MgTiPdIn (space group P4mm) was studied in r2SCAN, where its electronic density of states near the Fermi level (within about 0.4 eV) equals 0.735 states/eV per atom.